Compound  Space group  Case  Method  Ionization potential (IP) [eV]
La<sub>2</sub>ZrO<sub>5</sub>  Pnma  (210)-oriented surface  r2SCAN+rVV10  5.99